Simulation summary

ωB97M-V/SMD//B3LYP-D4 gives the second transition state in the aqueous cleavage of the Si-O bond of Si-OH at a corner of the cage Si4O6, whose other corners bear H (a cluster model of SiO2) by HF (3 further explicit waters, etchant at 1 mol/L, associative path; at this point: H transfer) a Si-O WBO (bond to leaving group) of 0.52, a q$_{IAO}$(central Si) of 1.93 e and a partial charge on the leaving oxygen from intrinsic atomic orbital analysis of -0.76 e.

ωB97M-V/SMD//B3LYP-D4 predicts that the intermediate in the aqueous cleavage of the Si-O bond of Si(OH)3-OB(OH)2 (a cluster model of borosilicate glass) by OH⁻ (3 further explicit waters, etchant at 1 mol/L, associative path; at this point: adduct) has a Si-O WBO (bond to leaving group) of 0.61, a q$_{IAO}$(central Si) of 1.87 e and a partial charge on the leaving oxygen from intrinsic atomic orbital analysis of -0.89 e.

ωB97M-V/SMD//B3LYP-D4 gives the first intermediate in the aqueous cleavage of the Si-O bond of Si(OH)2F-OSi(OH)3 (a cluster model of SiO2) by H2O2 (keeping its O-O bond) (3 further explicit waters, etchant at 1 mol/L, associative path; at this point: adduct) a Si-O WBO (bond to leaving group) of 0.65, a q$_{IAO}$(central Si) of 1.91 e and a partial charge on the leaving oxygen from intrinsic atomic orbital analysis of -1.02 e.

ωB97M-V/SMD//B3LYP-D4 predicts that Si(OSiH$_3$)$_2$Cl-OSiH$_3$(aq) (unreacted, with the bond to be attacked shown as a dash) has a Si-O WBO (bond to leaving group) of 0.75, a q$_{IAO}$(central Si) of 1.79 e, a partial charge on the leaving oxygen from intrinsic atomic orbital analysis of -1.01 e, an ε$_{HOMO}$ of -11.166 eV and an orbital energy of the possibly diffuse LUMO of 0.632 eV.

ωB97M-V/SMD//B3LYP-D4 gives the second intermediate species formed when an aqueous HF$_2$⁻ ion breaks the silicon–oxygen bond of the SiO$_2$ model compound Si(OSiH$_3$)(OH)$_2$-OH (3 further explicit waters, etchant at 1 mol/L, associative path; at this point: adduct) a Si-O WBO (bond to leaving group) of 0.46, a q$_{IAO}$(central Si) of 1.92 e, a partial charge on the leaving oxygen from intrinsic atomic orbital analysis of -0.76 e and a Si–F Wiberg index for the newly created bond of 0.48.

ωB97M-V/SMD//B3LYP-D4 gives the second intermediate in the aqueous cleavage of the Si-O bond of SiH3-OSiH3 (a cluster model of hydrogen silsesquioxane) by acid hydrolysis with H3O⁺ (3 further explicit waters, etchant at 1 mol/L, associative path; at this point: adduct) a Si-O WBO (bond to leaving group) of 0.41, a q$_{IAO}$(central Si) of 0.97 e and a partial charge on the leaving oxygen from intrinsic atomic orbital analysis of -0.86 e.

ωB97M-V/SMD//B3LYP-D4 gives transition state 1 of the Si(OH)$_3$-OSiH$_3$ + OH⁻ reaction in water (Si–O scission, cluster model of SiO$_2$) (no further explicit waters, etchant at 1 mol/L, associative path; at this point: Si-O forms) a Si-O WBO (bond to leaving group) of 0.66, a q$_{IAO}$(central Si) of 1.90 e, a partial charge on the leaving oxygen from intrinsic atomic orbital analysis of -1.03 e and a WBI of the forming Si–O bond of 0.20.

ωB97M-V/SMD//B3LYP-D4 gives the intermediate in the aqueous cleavage of the Si-O bond of Si(CH3)2F-OSiH3 (a cluster model of a low-k organosilicate) by F⁻ (3 further explicit waters, etchant at 1 mol/L, associative path; at this point: adduct) a Si-O WBO (bond to leaving group) of 0.69, a q$_{IAO}$(central Si) of 1.74 e and a partial charge on the leaving oxygen from intrinsic atomic orbital analysis of -1.01 e.